Q: What does r2SCAN give for K3W4O13 (I4/mmm)?
A: The calculated band gap is 0.0 eV.